DFT results

We ran DFT-HSE06 on ZnGa2SeTe3 (P1) (P1 order with 42% unlike pairs) and found that its heat of formation is -0.55 eV/atom.